Calculated properties

WC run on Pt2Mo-type VNi2 (space group Immm, orthorhombic) finished: lowest optical phonon at the zone centre (negative if imaginary) = 180.0 cm⁻¹
PBEsol run on VB (space group Pnma), on the lattice of MnB finished: lowest optical phonon at the zone centre (negative if imaginary) = 320.4 cm⁻¹
rVV10 run on Ca3Tl3SeS2Cl3 (space group Cm), +1% uniaxial strain along [100] finished: lowest optical phonon at the zone centre (negative if imaginary) = 41.31 cm⁻¹
PBEsol run on rhombohedral Sc2GeSb (space group R-3m, rhombohedral) finished: lowest optical phonon at the zone centre (negative if imaginary) = 127.8 cm⁻¹
r²SCAN run on NiAs-type TiSe (space group P63/mmc), +2% biaxial strain in the (11-20) plane finished: lowest optical phonon at the zone centre (negative if imaginary) = 161.1 cm⁻¹
PBEsol run on orthorhombic Hf3Rh6Zn2Ga (space group Immm, orthorhombic), under an applied pressure of 10 GPa finished: lowest optical phonon at the zone centre (negative if imaginary) = 87.42 cm⁻¹
r²SCAN run on orthorhombic Si3Ni2 (space group Immm, orthorhombic), with the lattice vectors of Al3Ni2 finished: lowest optical phonon at the zone centre (negative if imaginary) = 63.60 cm⁻¹
PBEsol run on monoclinic SnSe2O6 (space group P21/c, monoclinic) finished: lowest optical phonon at the zone centre (negative if imaginary) = 23.92 cm⁻¹
rVV10 run on hexagonal InAl3S4 (space group P63mc, hexagonal) finished: lowest optical phonon at the zone centre (negative if imaginary) = 15.24 cm⁻¹
r²SCAN run on tetragonal BaMgRh2N2 (space group P4/mmm, tetragonal), with the lattice vectors of CaMgRh2N2 finished: lowest optical phonon at the zone centre (negative if imaginary) = -73.83 cm⁻¹
PBEsol run on orthorhombic Na2Pt3Te4 (space group Fmmm, orthorhombic) finished: lowest optical phonon at the zone centre (negative if imaginary) = -32.61 cm⁻¹
PET-OMAD-S (machine-learned potential) run on triclinic Cu2SiSeS3 (space group P1, triclinic) finished: lowest optical phonon at the zone centre (negative if imaginary) = 71.61 cm⁻¹